Calculations on Sn substituting for Sb in MgCuSb [Pnma] (1 in 16) with DFT-PBEsol yield a ΔE_sub of 0.24 eV.
With PBEsol+DMFT, we obtain for Fe at the Ge position in Mn2Ge [P6_3/mmc] (substitution level 1/12) a maximum dynamically screened moment of a d shell in the paramagnetic state of 3.319 Bohr magnetons and a largest instantaneous d-electron local moment of 3.525 Bohr magnetons.
With SG4, we obtain for a (010) slab of Sc6SeS5 [C2/m] (16.5 Å thick) (remark: doubtful: it includes the strain energy of another functional's geometry) a surface energy σ of 1.19 J m⁻².
Calculations on Fe substituting for Co (site 6 of 6) in Ru3IrCo3 [P3m1] (5.56% Fe) with DFT-PBEsol yield a density of states N(E) averaged over approximately EF ± 0.4 eV of 1.077 states/eV per atom, a spin polarization around the Fermi energy of -9.76 %, a net spin magnetic moment per cell of 26.26 Bohr magnetons and a largest local spin magnetic moment μ_spin of 2.305 Bohr magnetons.
With HSE06+D3(BJ), we obtain for a sheet of Mo3S2Se3Te [Cm] (1L) a computed bandgap energy of 1.93 eV.
With PBEsol+SOC, we obtain for a (110) slab of InPu [P4/mmm] (11.0 Å thick) (remark: doubtful: the cells may be in different spin or electronic states, so their differences needn't come from the stated change) a largest local spin magnetic moment μ_spin of 5.091 Bohr magnetons and a max. abs. orbital moment on a single atom of 2.579 Bohr magnetons.
Calculations on Se at the P position in Al3N2P [I-4m2] (substitution level 1/9) with PET-OMat-S (machine-learned potential) yield a ΔE_sub of -0.15 eV.
Calculations on AgPt2Sc4 [R-3m] with SevenNet-0 (machine-learned potential) yield an elastic stiffness coefficient c44 of 25.27 GPa, a VRH Poisson's ratio of 0.411, a polycrystalline longitudinal sound velocity of 3.818 km/s, a speed of sound (shear waves, polycrystal) of 1.486 km/s and a θD^el of 183.9 K.
With DFT-PBEsol, we obtain for a (11-20) slab of Ga2AgAu4La [R-3m] (4.4 Å thick) (remark: doubtful) a density of states N(E) averaged over approximately EF ± 0.2 eV of 0.678 states/eV per atom.
With DFT (LDA), we obtain for a (101) slab of Ni5Cr [P4/mmm] (9.5 Å thick) (remark: doubtful: it includes the strain energy of another functional's geometry) a surface energy σ of 3.22 J m⁻².
With DFT-PBEsol, we obtain for a neutral O vacancy (site 5 of 5) in Ca2NiTe4O10Cl2 [P-1] (38-atom cell) a net spin magnetic moment per cell of 4 Bohr magnetons and a largest local spin magnetic moment μ_spin of 1.481 Bohr magnetons.
With DFT-PBEsol, we obtain for Hf at the Zr position in Ta2ZrSi2 [P4/mbm] (substitution level 1/6) a density of states N(E) averaged over approximately EF ± 0.4 eV of 0.332 states/eV per atom.